## WCo3 [I4/mmm]
r²SCAN results
Im ε_inter at ħω = 0.5 eV: 30
Im ε_inter at ħω = 0.75 eV: 30
Im ε_inter at ħω = 1 eV: 40
Im ε_inter at ħω = 1.25 eV: 51
Im ε_inter at ħω = 1.5 eV: 44
Im ε_inter at ħω = 2 eV: 32